Calculated properties

* NiRh4ZnAl2 [P4/mmm, tetragonal]: r2SCAN magnetic moment per atom 0.3 μB per atom
* C3HAg2N3O3 [C2/c]: r2SCAN+rVV10 shifted to the HSE06 gap index of refraction at 589 nm for light polarized 27° from the c-axis 1.82, refractive index n at 33° from [100] (λ = 589 nm) 2.13, b-axis refractive index at 589 nm 2.14
* La10MgTi7O30 [P3, trigonal]: r2SCAN mean atoms-in-molecules (AIM) charge on La 2.16 e, mean atoms-in-molecules (AIM) charge on Mg 1.75 e, mean atoms-in-molecules (AIM) charge on Ti 2.30 e, mean atoms-in-molecules (AIM) charge on O -1.32 e
* Ca2ZnBi2 [Ibam, orthorhombic]: r2SCAN+rVV10 magnitude of e²qQ/h at the Zn site 4.50 MHz, highest zero-field quadrupole resonance frequency of the Zn nuclei 1.35 MHz, principal EFG component V_zz at the Bi site -34.3 ×10²¹ V/m², asymmetry parameter η of the Bi EFG tensor 0.48, magnitude of e²qQ/h at the Bi site 350 MHz, highest zero-field quadrupole resonance frequency of the Bi nuclei 57.2 MHz